Q: What does PBEsol give for NaGaH4 [F-43m, #216]?
A: The effective mass of electrons is 0.43 m_0.

Task: estimate the PBEsol+D3(BJ) result for CsNO2 [Cm, #8].
Answer: average volume per atom 22.1 Å³ per atom

Q: What does PBEsol give for Hf4CO3 [Pm-3m]?
A: The minimum optical phonon frequency ω_min at the Γ point (imaginary modes negative) is -165.4 cm-1.

Q: What does r²SCAN+D4 give for KO8 [I4mm, #107]?
A: The formation energy from the elements is -0.23 eV per atom.

Q: What does r²SCAN give for Ti4C5 [I4/m, #87] (on the lattice of Ti4O5)?
A: The minimum optical phonon frequency ω_min at the Γ point (imaginary modes negative) is 230.6 cm-1.

Task: estimate the r²SCAN+D4 result for MgCdAt4 [I4_1/a, #88] (remark: doubtful).
Answer: hole eff. mass (directional harmonic avg.) 1.244 m_0

Q: What does WC give for K3Na3H4F2 [Cm, #8] (remark: doubtful: it includes the strain energy of another functional's geometry)?
A: The E_mix (ref. K3H2F and Na3H2F, both P-3m1) is 40.95 meV atom⁻¹.

Task: estimate the PBEsol result for La2AgC [R-3m, #166].
Answer: Debye temperature from elastic constants 204.4 K